Calculated properties

## Co/Si-terminated CoSi2(110) with O in a subsurface interstitial position, 1.2 O atoms/nm², most stable site up to 2.15 Å deep
r2SCAN+rVV10 on rescaled rev-vdW-DF2 geometries results
remark: the same calculation in rev-vdW-DF2 missed its lab check on pure metals
absorption energy (O taken from gaseous H2O minus H2, negative if exothermic): 1.41 eV
energy relative to O on the surface: 2.72 eV

## Al/Co-terminated CoAl(110) with S in a subsurface interstitial position, 1.5 S atoms/nm², most stable site 2.15 to 4.3 Å deep
BEEF-vdW on rescaled rev-vdW-DF2 geometries results
remark: the same calculation in rev-vdW-DF2 missed its lab check on pure metals; magnetic, but relaxed without spin; metastable, as a structure with a displaced host atom lies lower
absorption energy (S taken from gaseous H2S minus H2, negative if exothermic): 4.61 eV
energy relative to S on the surface: 6.50 eV